Hf3Ti3N4 (R32, no. 155), at 16 GPa by revTPSS => density of states within about 0.2 eV of the Fermi level 0.379 states/eV per atom
TaWN2 (P3m1), +3% biaxial strain in the (0001) plane by DFT-PBE => density of states within about 0.2 eV of the Fermi level 0.663 states/eV per atom, mean Fermi velocity 3.125 10⁵ m/s, energy relative to the unstrained cell 16.96 meV/atom, mean in-plane stress, positive in tension 6.819 GPa
TiNbC2 (R-3m, no. 166) by LAK => density of states within about 0.2 eV of the Fermi level 0.295 states/eV per atom, mean Fermi velocity 6.691 10⁵ m/s
RhHgPb4 (I422, no. 97), +1.5% uniaxial strain along [100] by DFT-r2SCAN => density of states within about 0.2 eV of the Fermi level 0.556 states/eV per atom, energy relative to the unstrained cell 0.669 meV/atom, uniaxial stress, positive in tension 0.580 GPa
yttrium monotelluride (YTe) (P-6m2, no. 187), +1.5% biaxial strain in the (0001) plane by DFT-PBE => density of states within about 0.2 eV of the Fermi level 1.384 states/eV per atom, mean Fermi velocity 2.615 10⁵ m/s, energy relative to the unstrained cell 3.750 meV/atom, mean in-plane stress, positive in tension 1.419 GPa
HfV (P-6m2, no. 187) by DFT (LDA) => density of states within about 0.2 eV of the Fermi level 1.641 states/eV per atom, mean Fermi velocity 2.099 10⁵ m/s, spin polarisation near the Fermi level 37.11 %, largest spin moment on one atom 0.862 μB
Sn2S2SeTe (P3m1, no. 156) by DFT (LDA) => density of states within about 0.2 eV of the Fermi level 0.228 states/eV per atom, shear modulus (Hill average) 15.87 GPa, Young's modulus (Hill average) 41.86 GPa, elastic constant C11 94.35 GPa, elastic constant C12 44.76 GPa, elastic constant C13 19.48 GPa
SnWSe4 (P2/m), at 2 GPa by optB88-vdW => density of states within about 0.2 eV of the Fermi level 0.354 states/eV per atom
LaNi2Sn2 (I4/mmm, no. 139) by DFT-PBEsol => density of states within about 0.2 eV of the Fermi level 0.799 states/eV per atom
La2FeAlO6 (R-3, no. 148), -4.5% uniaxial strain along [0001], other dimensions held by DFT-PBEsol (remark: doubtful) => density of states within about 0.2 eV of the Fermi level 0.473 states/eV per atom, spin polarisation near the Fermi level -99.99 %, largest spin moment on one atom 0.869 μB, energy relative to the unstrained cell 27.46 meV/atom
CrVO3 (R3, no. 146) by PBE+rVV10L => density of states within about 0.2 eV of the Fermi level 0.718 states/eV per atom, spin polarisation near the Fermi level 25.86 %, largest spin moment on one atom 2.537 μB
palladosilicide (dipalladium silicide) by DFT-PBE => density of states within about 0.2 eV of the Fermi level 0.236 states/eV per atom
Mo4FeCoB4 (P4/m, no. 83), +1% biaxial strain in the (110) plane by r2SCAN+rVV10 => density of states within about 0.2 eV of the Fermi level 0.515 states/eV per atom, spin polarisation near the Fermi level -7.24 %, largest spin moment on one atom 2.338 μB
MnCoPd3Ni3 (P-4m2), -1.5% biaxial strain in the (100) plane by DFT-PBEsol => density of states within about 0.2 eV of the Fermi level 1.146 states/eV per atom, spin polarisation near the Fermi level -62.39 %, largest spin moment on one atom 3.457 μB, energy relative to the unstrained cell 3.929 meV/atom, mean in-plane stress, positive in tension -3.508 GPa
YSi (Fm-3m) by DFT-r2SCAN => density of states within about 0.2 eV of the Fermi level 0.836 states/eV per atom, mean Fermi velocity 5.841 10⁵ m/s
VMgAs (Fmm2, no. 42) by DFT-PBE => density of states within about 0.2 eV of the Fermi level 0.957 states/eV per atom, spin polarisation near the Fermi level 17.89 %, largest spin moment on one atom 0.931 μB
Ge3C (P3m1, no. 156), at 12 GPa by GFN1-xTB (tight binding) => density of states within about 0.2 eV of the Fermi level 0.081 states/eV per atom
CdZnTe2 (P4/mmm, no. 123) by LAK => density of states within about 0.2 eV of the Fermi level 0.385 states/eV per atom, mean Fermi velocity 4.944 10⁵ m/s
Li3Al2 (R-3m, no. 166), +2% biaxial strain in the (0001) plane by SCAN => density of states within about 0.2 eV of the Fermi level 0.191 states/eV per atom
VMn2Tl (Fm-3m, no. 225), on the lattice of VMn2Al by DFT-PBE (remark: doubtful) => density of states within about 0.2 eV of the Fermi level 0.786 states/eV per atom, mean Fermi velocity 2.081 10⁵ m/s, spin polarisation near the Fermi level -75.85 %, largest spin moment on one atom 1.179 μB
RuNi3GeSi3 (Pm, no. 6) by DFT-PBEsol => density of states within about 0.2 eV of the Fermi level 0.244 states/eV per atom
Cu2Zn3O5 (R3m), on the lattice of Cd2Zn3O5 by DFT-PBE => density of states within about 0.2 eV of the Fermi level 0.520 states/eV per atom, spin polarisation near the Fermi level -56.01 %, largest spin moment on one atom 0.525 μB
K2NiZrO4 (F-43m, no. 216) by DFT-PBE => density of states within about 0.2 eV of the Fermi level 0.716 states/eV per atom, spin polarisation near the Fermi level -94.48 %, largest spin moment on one atom 1.582 μB
O3-NaTiS2 (R-3m) by optB88-vdW => density of states within about 0.2 eV of the Fermi level 0.523 states/eV per atom, mean Fermi velocity 2.558 10⁵ m/s, spin polarisation near the Fermi level 32.50 %, largest spin moment on one atom 0.672 μB